Compound  Space group  Case  Functional  Remark  Result
Au₂InSn  R3m  (11-20) slab, 7.9 Å thick film  HISS  -  E_vac − EF 4.41 eV
RhCu₂Al₃  P4/mmm  (101) slab, 11.4 Å thick film  HSE06  -  E_vac − EF 4.32 eV
La₂Pd₃AgP₄  P-4m2  -  HSE06  -  K0 122 GPa
MnFeGe  Pmmn  (010) surface, 9.4 Å film  PBEsol  -  electronic density of states near the Fermi level (within about 0.2 eV) 0.750 states/eV per atom; spin polarisation in the vicinity of the Fermi level -40.28 %; maximum site-projected spin moment 3.132 μB
AlP  P42/mnm  (001) surface, 7.8 Å film  TASK  -  EA 3.02 eV
Mg₄Pd₃Au  R-3m  (11-20) slab, 6.7 Å thick film  PBEsol  -  E_vac − EF 4.15 eV
ZnMn3O7  R-3  Li substituting for Zn, 1 in 4  vdW-DF-cx  not the ground state  net spin magnetic moment per cell 35 μB; maximum site-projected spin moment 2.678 μB
CdSnZn₂Te₄  C2/m  -  PBEsol  -  formation energy -0.23 eV/atom
W₃Al₈  C2/m  (100) slab, 8.9 Å thick film  EV93  -  E_vac − EF 3.87 eV
beta-germanium nitride  -  gold replacing germanium, 1 in every 18 substituted  LDA  -  net spin magnetic moment per cell 1 μB; maximum site-projected spin moment 0.234 μB
AgZnInS₃  P1  -  HSEsol  -  lowest photon energy hν with α ≥ 10 μm⁻¹ 3.277 eV; optical reflectivity at a wavelength of 589 nm 20.14 %; optical constant n at 589 nm 2.619; extinction coefficient at 589 nm 0.146; optical constant n at 193 nm 2.663; extinction coefficient at 193 nm 1.338
In₄P₃As  P3m1  -  HSE06  -  calculated width of the largest electronic gap close to EF 1.015 eV; calculated occupied-unoccupied gap 1.015 eV
chalcopyrite CdGeAs2  I-42d  Be substituting for Cd, 1 in 8  MS0  doubtful: it includes the strain energy of another functional's geometry  substitution energy E_sub 0.02 eV
CuBiSF₂  Cmcm  -  PBEsol  -  electron band mass 0.41 m0
stannite Cu2ZnGeS4  I-42m  Cd substituting for Ge, 1 in 4  r²SCAN  doubtful: the moment doesn't fit the electron count, so bands are partly filled on this k-mesh  net spin magnetic moment per cell 0.593 μB; maximum site-projected spin moment 0.043 μB
HfZr2TiN2  Amm2  (010) surface, 7.6 Å film  PBEsol  -  electronic density of states near the Fermi level (within about 0.2 eV) 0.902 states/eV per atom
PdCu2  I4/mmm  neutral Cu vacancy, 27-atom cell  HSEsol  -  electronic density of states near the Fermi level (within about 0.4 eV) 0.195 states/eV per atom
YSc2N3  Pmmn  (100) surface, 8.1 Å film  r²SCAN  -  EA 2.69 eV
TiCo₈  I4/mmm  (110) slab, 10.5 Å thick film  PBEsol  -  magnetic moment 1.25 μB/atom
TiRhCu4  F-43m  Sc substituting for Ti, 1 in 4  AM05  -  electronic density of states near the Fermi level (within about 0.4 eV) 0.656 states/eV per atom
Br₄I₃Cl  Imm2  -  r2SCAN+D3(BJ)  -  cell volume per atom 35.1 Å³/atom
CoTeI  C2/m  -  rVV10  -  cell volume per atom 26.7 Å³/atom
CaSiSeO₆  P312  -  HSE06  -  unit cell dimension a 4.723 angstrom; c 5.115 angstrom; theoretical density 4.085 g cm⁻³; mean nearest-neighbour (NN) spacing 1.847 angstrom; average distance between Si and its 6 nearest neighbours 1.781 angstrom
Al₄N₂PAs  P3m1  neutral nitrogen vacancy (site 2 of 2), 32-atom cell, chemical potentials of the pure elements  r²SCAN  -  ΔEf 3.91 eV